formula, symmetry, method, computed band gap [eV]
K2NpCl6, C2/m, HSE06, 3.60
Ba7Ge6, Pnma, r2SCAN, 0.00
CsIn2Br3, Pmc21, HSE06, 1.94
Cu3Ga2(SeO3)6, P21/c, r2SCAN+U, 1.83
Ce2RhSi3, P6/mmm, r2SCAN, 0.00
KLiTlBi, R3m, r2SCAN+rVV10, 0.22
RaSi6ON8, Imm2, HSE06, 5.69
Ba2Zn3In5, P-4m2, r2SCAN, 0.00